## short-circuited TiN(111)/Al0.67Sc0.33N(0001)/TiN(111) capacitor with a wurtzite film and Ti-terminated electrodes, 8 cation layers, zigzag-chain ordered alloy, rock-salt TiN lattice-matched to the film, abrupt monodomain, interfacial electrode metal plane at the top interface substituted by W, polarization directed toward the top interface
PBEsol on r²SCAN+rVV10 geometries results
remark: not checked against measurements; the electrode is strained by up to 5.6%; an electrode reconstructed
out-of-plane electric field in the film (negative if it opposes the polarization): 3.8 MV/cm

## a shorted capacitor of polar (Pca21) HfO2 (001) between B-ended ZrB2(0001) electrodes, 8 cation planes thick, AlB2-type ZrB2 strained to fit the film, abrupt single-domain model, polarization counted from cubic fluorite
r²SCAN+rVV10 results
remark: not checked against measurements
out-of-plane electric field in the film (negative if it opposes the polarization): 6.6 MV/cm

## zero-bias MIM junction of FE HfO2(111) (Pca2_1) with Ru(0001) on both sides, single-domain film of 8 cation planes, atomically sharp contacts to hcp ruthenium strained to match it, polarization with respect to the cubic fluorite phase
PBEsol on r²SCAN+rVV10 geometries results
remark: not checked against measurements
out-of-plane electric field in the film (negative if it opposes the polarization): 1.1 MV/cm

## a shorted capacitor of polar (Pca21) Hf0.5Zr0.5O2 (001) between Ru(0001) electrodes, 8 cation planes thick, ordered alloy, hcp Ru strained to fit the film, abrupt single-domain model, polarization counted from cubic fluorite
r²SCAN+rVV10 results
remark: not checked against measurements; the electrode is strained by up to 5.9%
out-of-plane electric field in the film (negative if it opposes the polarization): 2.7 MV/cm

## zero-bias MIM junction of FE HfO2(001) (Pca2_1) with W(110) on both sides, 8 cation planes thick, electrodes of bcc tungsten strained to match the film, sharp single-domain model, polarization counted from cubic fluorite, 1/2 O removed and 1/2 N added for every outermost cation at the top interface, polarized toward the top interface
TASK on r²SCAN+rVV10 geometries results
remark: not checked against measurements
out-of-plane electric field in the film (negative if it opposes the polarization): -2.2 MV/cm

## MFM capacitor at V = 0 (film: Pca21 Hf0.5Zr0.5O2 (001), both electrodes: TiN (111) with Ti termination), N = 8 cation planes, ordered alloy, strained rock-salt TiN fitted to the film, atomically sharp single-domain model, polarization referenced to cubic fluorite, W replacing the electrode metal in the plane touching the top interface, polarization directed away from the top interface
r²SCAN+rVV10 results
remark: not checked against measurements; the film became distorted at an interface
out-of-plane electric field in the film (negative if it opposes the polarization): -5.3 MV/cm

## short-circuited TiC(001)/PbZr0.5Ti0.5O3(001)/TiC(001) heterostructure with PbZr0.5Ti0.5O3 in the tetragonal P4mm phase, 16 cation planes thick, ending in (Zr,Ti)O2 below and PbO above, ordered alloy, rock-salt TiC strained to fit the film, abrupt single-domain model, polarized away from the top interface
TASK on r²SCAN+rVV10 geometries results
remark: not checked against measurements; the electrode is strained by up to 7.7%; carriers spilled into the film in r2SCAN+rVV10, so barriers and fields reflect a pinned band edge, not the interface
out-of-plane electric field in the film (negative if it opposes the polarization): -5.7 MV/cm

## zero-bias MIM junction of FE HfO2(001) (Pca2_1) with Mo(110) on both sides, 8 cation planes thick, bcc Mo strained to fit the film, abrupt single-domain model, polarization counted from cubic fluorite, with 1/2 O added for each outermost cation at its top interface, polarized away from the top interface
PBEsol on r²SCAN+rVV10 geometries results
remark: not checked against measurements
out-of-plane electric field in the film (negative if it opposes the polarization): 3.4 MV/cm

## a shorted capacitor of tetragonal (P4mm) BaTiO3 (001) between Al(001) electrodes, 17 cation planes thick, ending in BaO, fcc Al strained to fit the film, started as one domain, polarity named as it started
TASK on r²SCAN+rVV10 geometries results
remark: not checked against measurements; the film split into two opposed domains, so its polarization and field are only means; an electrode reconstructed; sensitive to spin; carriers spilled into the film in r2SCAN+rVV10, so barriers and fields reflect a pinned band edge, not the interface; rough, as the potential in the film isn't linear
out-of-plane electric field in the film (negative if it opposes the polarization): -0.1 MV/cm

## Pca2_1 Hf0.5Zr0.5O2(001) ferroelectric capacitor with Si-terminated CoSi2(001) electrodes under short-circuit boundary conditions, 8 cation planes thick, ordered alloy, fluorite-type CoSi2 strained to fit the film, abrupt single-domain model, polarization counted from cubic fluorite, with 1 O added for each outermost cation at its top interface, polarized away from the top interface
TASK on r²SCAN+rVV10 geometries results
remark: not checked against measurements; the electrode is strained by up to 5.1%
out-of-plane electric field in the film (negative if it opposes the polarization): 0.8 MV/cm

## a shorted capacitor of polar (Pca21) Hf0.5Zr0.5O2 (111) between Pt(111) electrodes, 6 cation planes thick, ordered alloy, fcc Pt strained to fit the film, abrupt single-domain model, polarization counted from cubic fluorite, with Y in place of all the outermost cations and 1/2 O removed for each outermost cation at its top interface, polarized away from the top interface
RPBE on r²SCAN+rVV10 geometries results
remark: not checked against measurements
out-of-plane electric field in the film (negative if it opposes the polarization): -6.1 MV/cm

## short-circuited Cu(111)/wurtzite ZnO(0001)/Cu(111) capacitor, ferroelectric: 8 cation layers, single domain, electrodes: FCC Cu strained to the ferroelectric, interfaces: abrupt
RPBE on r²SCAN+rVV10 geometries results
remark: not checked against measurements; sensitive to the k-mesh; a band edge is near the Fermi level in r2SCAN+rVV10, so carriers may spill into the film
out-of-plane electric field in the film (negative if it opposes the polarization): 2.6 MV/cm

## short-circuited W(110)/wurtzite Al0.67Sc0.33N(0001)/W(110) capacitor, 8 cation planes thick, ordered alloy with zigzag chains of the rarer cation, bcc W strained to fit the film, abrupt single-domain model, with 2/3 N added for each outermost cation at its top interface, polarized toward the top interface
PBEsol on r²SCAN+rVV10 geometries results
remark: not checked against measurements
out-of-plane electric field in the film (negative if it opposes the polarization): 5.7 MV/cm

## short-circuited Cr(111)/wurtzite AlN(0001)/Cr(111) capacitor, single-domain film of 8 cation layers, sharp interfaces, bcc Cr electrodes strained to the film lattice
r²SCAN+rVV10 results
remark: not checked against measurements; an electrode reconstructed
out-of-plane electric field in the film (negative if it opposes the polarization): 2.3 MV/cm

## zero-bias MIM junction of FE Hf0.5Zr0.5O2(001) (Pca2_1) with Mo(110) on both sides, 8-cation-layer monodomain film, cation-ordered, biaxially strained by +2%, sharp interfaces, bcc Mo electrodes strained to the film lattice, P referenced to cubic fluorite
TASK on r²SCAN+rVV10 geometries results
remark: not checked against measurements
out-of-plane electric field in the film (negative if it opposes the polarization): 0.8 MV/cm

## TaN(111)/t-ZrO2(100)/TaN(111) capacitor (P42/nmc film, Ta-terminated electrodes) under short-circuit boundary conditions, 8 cation planes, clamped to the polar-phase lattice, pseudocubic indexing, fourfold axis in-plane along the polar phase's long axis, rock-salt TaN electrodes lattice-matched to the film, ideally abrupt, monodomain
PBEsol on r²SCAN+rVV10 geometries results
remark: not checked against measurements; an electrode reconstructed; a band edge may be pinned at the Fermi level
out-of-plane electric field in the film (magnitude): 1.0 MV/cm